the gas-phase dissociative ionization e⁻ + 1,4-C6H4F2 → C6H4F (SMILES Fc1cc[c]cc1) + F⁺ + 2 e⁻, parent molecule: 1,4-difluorobenzene by CCSD(T)//ωB97X-D3(BJ) -> thermochemical threshold energy at 0 K 22.72 eV
gaseous In(NMe2)3, name: tris(dimethylamido)indium by ωB97M-V//ωB97X-D3(BJ) -> In 5p share of the extra electron's orbital in the relaxed anion 34 %, N 2p share of the extra electron's orbital in the relaxed anion 26 %, In 5s share of the extra electron's orbital in the relaxed anion 25 %, H 1s share of the extra electron's orbital in the relaxed anion 5 %, share of the extra electron's orbital in the relaxed anion that lies outside the free atoms' occupied shells 5 %, root-mean-square radius of the extra electron's orbital in the relaxed anion 2.3 Å
In-Ga-Zn oxide (amorphous, 2:1:2 metal atomic ratio), O atom (bonded to 1 In, 1 Ga and 2 Zn; 2.96 Å from the defect) at an O vacancy (charge 0; the missing O was bonded to 1 In and 3 Zn; nearest metals Zn at 1.5 Å, Zn at 1.6 Å, In at 2.0 Å, Zn at 3.1 Å and Ga at 3.6 Å) by r²SCAN (remark: not checked against measurements; a learned potential made the glass; with the core hole its sign may differ) -> initial-state O 1s binding-energy shift (relative to its element's mean in the defect-free film) 0.38 eV, initial-state O 1s binding-energy shift (relative to the same atom without the defect) 0.12 eV
Al(hfac)I adsorbed on Al-terminated θ-CuAl2(001), hfac: hexafluoroacetylacetonate by rev-vdW-DF2 -> shortest bond from adsorbate O to surface Al 1.87 Å, shortest bond from adsorbate C to surface Al 2.11 Å, Al-I bond length within the adsorbate 2.49 Å, Al-O bond length within the adsorbate 1.85 Å, longest Al-C bond length within the adsorbate 2.46 Å, O-C bond length within the adsorbate 1.53 Å